Mo(110), with half a layer of O in threefold hollows (2×1), surface Mo atom (bonded to O and 10 Mo, and to O of the adsorbate; 1.1 Å below the adsorbate-free surface's top heavy atom) beside intact adsorbed CF3COOH, coverage 0.89 per nm² by r2SCAN on r2SCAN+rVV10 geometries (remark: at best metastable, as a reacted form is lower) => Bader atomic charge q(Mo) in the electronic ground state 0.55 e, q_Bader(Mo) with the core hole (hole charge included) 0.11 e
OH-terminated α-cristobalite SiO2(101), 4.9 single SiOH/nm², reaction O-SiPh(OMe)2* + H2O → O-Si(OH)(OMe)2* + C6H6 (co-reactant's ligand exchange; following O-H* + SiPh(OMe)3 → O-SiPh(OMe)2* + MeOH; the grafted Si is bonded to one O of the surface), 1.63 nm² cell by RPBE//r2SCAN+rVV10 (remark: not checked against measurements) => pre-reaction adsorption energy, negative when bound -0.18 eV, net reaction energy including product desorption, from separated reactants to separated products -1.06 eV, E_rxn at the most stable site found (separated products vs. separated reactants) -1.15 eV, energy of reaction from isolated reactants to adsorbed products, before any product desorbs -0.74 eV, E_des of the gaseous product -0.32 eV